DFT results

kesterite Cu2ZnSiTe4
functional: DD-r²SCANH with spin-orbit coupling
DD-r²SCANH Eg(min. direct) − Eg(fundamental): 0.20 eV

ordered CdTe0.75Se0.25 (Pmm2)
functional: DD-r²SCANH with spin-orbit coupling
DD-r²SCANH Eg(min. direct) − Eg(fundamental): 0.00 eV

okayamalite (Ca2SiB2O7)
functional: DD-r²SCANH
DD-r²SCANH Eg(min. direct) − Eg(fundamental): 0.14 eV

hafnium titanium oxide Hf2TiO6 (P4_2/mnm)
functional: DD-r²SCANH with spin-orbit coupling
DD-r²SCANH Eg(min. direct) − Eg(fundamental): 0.04 eV

RbCu2I3 (Pnma)
functional: DD-r²SCANH with spin-orbit coupling
DD-r²SCANH Eg(min. direct) − Eg(fundamental): 0.00 eV

wurtzite LiCl
functional: DD-r²SCANH
DD-r²SCANH Eg(min. direct) − Eg(fundamental): 0.00 eV

potassium uranium oxide K4UO5 (P-1)
functional: DD-r²SCANH with spin-orbit coupling
DD-r²SCANH Eg(min. direct) − Eg(fundamental): 0.03 eV

silver mercury aluminum selenide AgHg2AlSe4 (I-42m)
functional: DD-r²SCANH with spin-orbit coupling
DD-r²SCANH Eg(min. direct) − Eg(fundamental): 0.00 eV

titanium tin oxide Ti2Sn3O10 (Cmm2)
functional: DD-r²SCANH with spin-orbit coupling
DD-r²SCANH Eg(min. direct) − Eg(fundamental): 0.00 eV

NaLuCl4 (Pbcn)
functional: DD-r²SCANH with spin-orbit coupling
DD-r²SCANH Eg(min. direct) − Eg(fundamental): 0.06 eV

magnesium zinc sulfide MgZn2S3 (Cmc2_1)
functional: DD-r²SCANH with spin-orbit coupling
DD-r²SCANH Eg(min. direct) − Eg(fundamental): 0.00 eV

Ag2HgSiSe3S (Cm)
functional: DD-r²SCANH with spin-orbit coupling
DD-r²SCANH Eg(min. direct) − Eg(fundamental): 0.10 eV

Al2GeSe (I-42d)
functional: DD-r²SCANH with spin-orbit coupling
DD-r²SCANH Eg(min. direct) − Eg(fundamental): 0.12 eV

LiCN5H2 (P21/c)
functional: DD-r²SCANH
DD-r²SCANH Eg(min. direct) − Eg(fundamental): 0.00 eV

ordered MoSe0.5S1.5 (P3m1)
functional: DD-r²SCANH with spin-orbit coupling
DD-r²SCANH Eg(min. direct) − Eg(fundamental): 0.41 eV

Ag2CuPSe4 (I-4)
functional: DD-r²SCANH with spin-orbit coupling
DD-r²SCANH Eg(min. direct) − Eg(fundamental): 0.00 eV

monoclinic ErNbO4
functional: DD-r²SCANH
remark: 4f levels left out
DD-r²SCANH Eg(min. direct) − Eg(fundamental): 0.17 eV

thallium molybdenum oxide Tl4Mo5O17 (P-1)
functional: DD-r²SCANH with spin-orbit coupling
DD-r²SCANH Eg(min. direct) − Eg(fundamental): 0.05 eV

zinc-blende ZnSe
functional: DD-r²SCANH with spin-orbit coupling
DD-r²SCANH Eg(min. direct) − Eg(fundamental): 0.00 eV

orthorhombic perovskite SrHfO3 (Pnma)
functional: DD-r²SCANH with spin-orbit coupling
DD-r²SCANH Eg(min. direct) − Eg(fundamental): 0.00 eV

ordered AgGa0.5Al0.5Te2 (I-4)
functional: DD-r²SCANH with spin-orbit coupling
DD-r²SCANH Eg(min. direct) − Eg(fundamental): 0.00 eV

scandium gallium oxide ScGaO3 (C2/m)
functional: DD-r²SCANH with spin-orbit coupling
DD-r²SCANH Eg(min. direct) − Eg(fundamental): 0.00 eV

double perovskite Ba2LuSbO6
functional: DD-r²SCANH with spin-orbit coupling
DD-r²SCANH Eg(min. direct) − Eg(fundamental): 0.00 eV

ErSF (P4/nmm)
functional: DD-r²SCANH
remark: 4f levels left out
DD-r²SCANH Eg(min. direct) − Eg(fundamental): 0.00 eV

RbYTe2 (P63/mmc)
functional: DD-r²SCANH with spin-orbit coupling
DD-r²SCANH Eg(min. direct) − Eg(fundamental): 0.91 eV

RhAsSe (P2_13)
functional: DD-r²SCANH with spin-orbit coupling
DD-r²SCANH Eg(min. direct) − Eg(fundamental): 0.46 eV

potassium sodium oxide KNaO (P4/nmm)
functional: DD-r²SCANH
DD-r²SCANH Eg(min. direct) − Eg(fundamental): 0.11 eV

ordered Mg0.5Cd0.25Zn0.25Se (Pmn2_1)
functional: DD-r²SCANH with spin-orbit coupling
DD-r²SCANH Eg(min. direct) − Eg(fundamental): 0.00 eV

Mg2GeS4 (Pnma)
functional: DD-r²SCANH with spin-orbit coupling
DD-r²SCANH Eg(min. direct) − Eg(fundamental): 0.13 eV

zinc beryllium oxide Zn2BeO3 (Imm2)
functional: DD-r²SCANH with spin-orbit coupling
DD-r²SCANH Eg(min. direct) − Eg(fundamental): 0.00 eV

GeAs2Se4 (R-3m)
functional: DD-r²SCANH with spin-orbit coupling
DD-r²SCANH Eg(min. direct) − Eg(fundamental): 0.03 eV

Cu2ZnSiSe4 (I-42m)
functional: DD-r²SCANH with spin-orbit coupling
DD-r²SCANH Eg(min. direct) − Eg(fundamental): 0.00 eV